crystal & space group & system & method & remark & result \\
\hline
NbSi$_2$ & P6$_2$22, hexagonal & cobalt impurity atoms dissolved, Δμ$_i$ ≤ 0 and vacancy E$_f$ ≥ 0 as the only bounds on the rich limits, no limits from other compounds & PBEsol on r²SCAN geometries & the same calculation in r2SCAN missed its lab check; this route is in doubt & equilibrium activation energy for diffusion by the Nb vacancy mechanism, relative to its most stable site (Nb-rich limit) 9.72 eV; Si-rich equilibrium activation enthalpy of diffusion via V_Nb, with its most stable site as the zero of energy 6.32 eV \\
a-SiO$_2$/a-InGaZnO$_4$ stack (model 2) & - & Zn atom (bonded to 3 O at 1.89 to 1.97 Å and 1 F at 2.14 Å; bonded to the added F; 4.2 Å into the amorphous InGaZnO4 from the interface) at an O vacancy with added F (charge +1; 3.5 Å into the amorphous InGaZnO4 from the interface) in a stack & HSE06 ΔSCF & atoms' shifts narrowly missed their lab check; one small model of the interface & Zn 2p binding energy shift relative to the average inside the defect-free amorphous InGaZnO$_4$ 0.96 eV \\
polar orthorhombic (Pca21) HfO2 with Sr on 6.25% of the cation sites and compensating vacancies on 3.12% of the O sites & - & (001) film at +2% biaxial strain, one quasi-random Hf30Sr2O62 cell, uniform polarization reversal through the tetragonal structure & HSE06 on r²SCAN+rVV10 geometries & not checked against measurements; the tetragonal structure is distorted; the reversed state isn't stable & barrier for reaching the tetragonal structure 26.4 meV per formula unit \\
iodine transfer from SiI$_2$N(CH$_3$)$_2$* to the Sc/Si-terminated ScSi(010) surface (c < a < b axis convention) to give SiIN(CH$_3$)$_2$* and I* & - & - & harmonic transition-state theory on rev-vdW-DF2 & this method missed its lab check on barriers; the saddle is mainly another motion than the bond's breaking; a reactant or product has no intact minimum & log10(k$_1$/s⁻¹), forward step, T = 200 °C 11.7; log10(k$_1$/s⁻¹), forward step, T = 300 °C 11.8; log10(k$_1$/s⁻¹), forward step, T = 400 °C 11.9 \\
a-GaZnO (Ga:Zn = 1:5) & - & O atom (of those within 4 Å) whose 1s level changes most at an O vacancy (charge +2) & HSE06 ΔSCF on r²SCAN geometries & not checked against measurements; a learned potential made the glass; some sites include a lasting rearrangement of the glass & O 1s XPS BE shift variability between sites (1 SD, n = 29) 0.49 eV \\
Ge(111), with one H on each top Ge atom & - & etch step (*Ge)SiHCl2 + H(g) → *Ge• + SiH2Cl2(g) (H• breaking the last Si-Ge back bond, from the Si side), 1.25 nm² cell & r²SCAN+rVV10 & this method missed its lab check on barriers; any barrier to the etchant's arrival is left out; its electronic state is in doubt; semilocal DFT tends to lower or remove radicals' barriers; the saddle covers only a later part of the step; the saddle covers only part of the step & reverse barrier height referenced to the adsorbed products 0.50 eV \\
SiH3 adsorbed on Si-terminated PtSi(011) (axes b < a < c) precovered with 4.4 PF3 per nm² & - & cell cross-section 1.58 nm^2 & rev-vdW-DF2 & this method missed its lab check on clean surfaces; the layer rearranges into a lower form than its reference; an adsorbed state may be short-lived; the search may have missed a lower arrangement of the layer & formation energy relative to SiH$_4$(g) and H$_2$(g) -0.82 eV; adsorption energy penalty vs. the clean surface (positive = weaker binding) 0.08 eV \\
initially clean Al(110) surface with Br at a coverage of 6.7 × 10¹⁴ cm⁻² & - & recoil ejection of Al from the surface, Al kicked along the outward surface normal, bonded to the surface by 7 Al-Al and 2 Al-Br bonds, 2.24 Å beneath the topmost atom, 0.90 nm² supercell, T = 0 K & RPBE on r²SCAN geometries & the same calculation in r2SCAN missed its lab check on differences between elements' cohesive energies & ΔE for removal of neutral Al to infinity (all atoms frozen) 3.55 eV \\
cyclo[CH(SiI)CHCHCHCH]* → cyclo[CH(Si)CHCHCHCH]* + I* step on tetragonal MoSi$_2$(110) (Mo/Si termination) & - & - & harmonic transition-state theory on rev-vdW-DF2 & this method missed its lab check on barriers; no saddle, as the path falls straight to the products & log10(k$_1$/s⁻¹), forward step, T = 200 °C 10.2; log10(k$_1$/s⁻¹), forward step, T = 300 °C 10.9; log10(k$_1$/s⁻¹), forward step, T = 400 °C 11.4; base-10 logarithm of the per-site reverse rate constant in s⁻¹ at 300 °C and unit coverages 12.2 \\
C3≡Si• dangling bond near the SiO$_2$/4H-SiC(11$\bar{2}$0) interface & - & 0.8 Å into the 4H-SiC from interface 1, total charge 0, reaction: Si-H + H2O → Si-OH + H2 & r²SCAN+rVV10 & one path at one site in one model; more than one step, with one saddle converged; not checked against measurements & transition-state energy E$_{TS}$ referenced to the isolated neutral passivated dangling bond and H$_2$O(g) 1.14 eV \\
clean (100) surface of Cu & - & reaction Ti(NMe2)4 → Ti(NMe2)3* + NMe2* (dissociative adsorption), periodic surface cell, 1.01 nm² & r²SCAN+rVV10 & crowded by its periodic images & change in activation energy on including ZPE, with the adsorbed state as the initial state -0.03 eV; ZPE(TS) − ZPE(separated reactants) -0.03 eV \\
a-InZnO (In:Zn = 1:5) & - & Zn atom (bonded to 4 O; 3.78 Å from the defect) at an O vacancy (charge 0; the missing O was bonded to 2 In and 2 Zn; nearest metals In at 1.7 Å, Zn at 1.9 Å, Zn at 2.1 Å, In at 2.9 Å and Zn at 3.2 Å) & LAK on r²SCAN geometries & such values missed their lab check; a learned potential made the glass; it may ionize in a larger cell & ⁶⁷Zn NQCC (C_Q) -14.0 MHz \\
aqueous cleavage of the Ge-Ge bond of GeH2-Ge on an edge of a ten-atom cage cut from germanium and capped with H, as on a (100) face (a cluster model of germanium) by F⁻ & - & adduct-free direct pathway, 1 M etchant, 3 added explicit waters & LC-ωPBE-D3(BJ)/SMD//B3LYP-D4 & this method missed its lab check; the change with temperature is unreliable; ωB97M-V's barriers for Ge and SiGe are far above those from measured etch rates & decadic logarithm of the Eyring–Polanyi rate per bond in s⁻¹ at 80 °C with etchant at 1 mol dm⁻³ -14.2 \\
monoclinic HfO$_2$ & P2$_1$/c, monoclinic & substitutional Se impurity at the O site, charge +3, spin 1/2, on the O site with 3 Hf at a mean 2.08 Å, about C1 symmetry, nucleus: O with 1 Se at 1.93 Å and 3 Hf at 2.17 to 2.30 Å, 1.93 Å from the atom with the most spin & HSE06 & this charge is never the stable one & l = 1 component of the spin population in the atom's PAW sphere 0.121 electrons \\
wurtzite GaN & - & substitutional F impurity at the N site neighboring a substitutional In impurity at the Ga site, charge +1, spin 1/2, about Cs symmetry, nucleus: Ga with 4 N at 1.93 to 1.97 Å, 5.52 Å from the atom with the most spin, mean of 2 alike & DD-PBE0 on HSE06 geometries & this charge is never the stable one & ⁶⁹Ga quadrupole coupling constant 8.53 MHz; ∫(ρ↑ − ρ↓) dV over the atom's Voronoi cell 0.003 electrons \\
scission by aqueous OH⁻ of the Sn–N bond in a SnF$_3$-NHSn(OH)$_3$ cluster modeling the oxidized surface of tin nitride & - & 1 M etchant, +3 explicit H2O, hydrolytic cleavage & ωB97M-V/C-PCM//B3LYP-D4 & this method missed its lab check; rough, as its top isn't a saddle; the metal has fewer neighbors than in many solids, so may react far more easily than its film; the metal may hold too few waters; ωB97M-V's barriers on metals are below measured ones; forms with a further bridge, which can be much lower, were left out & Gibbs free energy barrier at 25 °C (largest rise from the reactants or any preceding minimum) 92.0 kJ mol⁻¹; decadic logarithm of the Eyring–Polanyi rate per bond in s⁻¹ at 25 °C with etchant at 1 mol dm⁻³ -3.3 \\